Calculated properties

At the TASK level, interstitial H near the interface of amorphous HfO2 on monolayer MoS2 (0.2 Å into the amorphous HfO2 from interface 1, bonded to 1 O at charge +1, bonded to 1 Hf at charge -1) (remark: one site in one model; one charge is only metastable; the same calculation in HSE06 missed its lab check) shows an E<sub>t</sub> − E<sub>V</sub> (+1/-1, ML MoS<sub>2</sub>) of 2.56 eV.